r2SCAN+rVV10 gives tetragonal HfTiMnRh (110) in P4mm, #99 (8.7 Å thick layer) (remark: doubtful) a D(E) averaged from about 0.2 eV below to about 0.2 eV above EF of 0.574 states/eV per atom, a spin polarization near EF of -31.40 % and a largest atomic spin magnetic moment of 3.450 Bohr magnetons.
v2-sregTM gives monoclinic Ti6Ni2N in C2/m, #12 a D(E) averaged from about 0.2 eV below to about 0.2 eV above EF of 0.845 states/eV per atom.
r²SCAN predicts that the (001) surface of cubic cobalt diselenide (CoSe2) in Fd-3m, #227 (4.8 Å thick layer) has a D(E) averaged from about 0.2 eV below to about 0.2 eV above EF of 0.698 states/eV per atom.
PBEsol+SOC predicts that monoclinic CoCuAl in P21/m, #11 has a D(E) averaged from about 0.2 eV below to about 0.2 eV above EF of 0.843 states/eV per atom, a largest atomic spin magnetic moment of 1.367 Bohr magnetons and a maximum magnitude of the site-projected orbital moment of 0.086 Bohr magnetons.
r2SCAN+SOC gives cubic ScAuCuGa (110) in F-43m, #216 (6.7 Å thick layer) a D(E) averaged from about 0.2 eV below to about 0.2 eV above EF of 0.447 states/eV per atom.
r2SCAN+SOC predicts that tetragonal ScRu2P2 in I4/mmm, #139 has a D(E) averaged from about 0.2 eV below to about 0.2 eV above EF of 0.366 states/eV per atom.
mBEEF gives trigonal PdAgSn2 (10-10) in P-3m1, #164 (10.8 Å thick layer) a D(E) averaged from about 0.2 eV below to about 0.2 eV above EF of 0.537 states/eV per atom.
GGA-PBEsol predicts that a (0001) film of Ti3Mo2 (about 9 Å thick ({111} on the underlying cubic axes)) has a D(E) averaged from about 0.2 eV below to about 0.2 eV above EF of 1.295 states/eV per atom.
v2-sregTM gives the (110) surface of Ba2AuCu in Fm-3m (5.5 Å film) (remark: doubtful) a D(E) averaged from about 0.2 eV below to about 0.2 eV above EF of 0.982 states/eV per atom.
rMS-RPBEl gives cubic CaLaCuGa in F-43m, #216 a D(E) averaged from about 0.2 eV below to about 0.2 eV above EF of 0.662 states/eV per atom and a mean magnitude of the group velocity on the Fermi surface of 4.521 10⁵ m/s.
GGA-PBEsol gives D024 ZrPd3 (0001) in P63/mmc, #194 (16.1 Å thick layer) a D(E) averaged from about 0.2 eV below to about 0.2 eV above EF of 0.171 states/eV per atom.
HSE predicts that hexagonal Mg3Y3RhPd2 (10-10) in P-62m, #189 (19.0 Å thick layer) has a D(E) averaged from about 0.2 eV below to about 0.2 eV above EF of 0.579 states/eV per atom.
HISS gives hexagonal PdNi5 in P-6m2, #187 (remark: doubtful: the run may have ended in a false, metastable or unconverged electronic or spin state) a D(E) averaged from about 0.2 eV below to about 0.2 eV above EF of 0.290 states/eV per atom, a spin polarization near EF of -21.66 % and a largest atomic spin magnetic moment of 1.177 Bohr magnetons.
BEEF-vdW gives Pt5Cu in Cmmm a D(E) averaged from about 0.2 eV below to about 0.2 eV above EF of 1.112 states/eV per atom.
HSE03 gives the (110) surface of IrNiCu4 in P4/mmm (9.2 Å film) a D(E) averaged from about 0.2 eV below to about 0.2 eV above EF of 0.710 states/eV per atom.
PBEsol+SOC gives monoclinic MnSnSe4 in C2/m, #12 a D(E) averaged from about 0.2 eV below to about 0.2 eV above EF of 0.264 states/eV per atom, a largest atomic spin magnetic moment of 3.020 Bohr magnetons and a maximum magnitude of the site-projected orbital moment of 0.036 Bohr magnetons.